First-principles data

According to EV93, the (001) surface of BaCuGa2 [Cmcm] (7.1 Å film) has a calculated energy band gap of 0.00 eV. According to HISS, a (110) film of PdAuIn2 (about 12 Å thick) has a calculated energy band gap of 0.00 eV. According to HSE06, the (110) surface of Ru2Co2CuAl5 [P4/mmm] (4.2 Å film) has a calculated energy band gap of 0.00 eV. At the N12 level, tetragonal Ba2MgS2I2 [I4/mmm] shows a calculated energy band gap of 2.43 eV.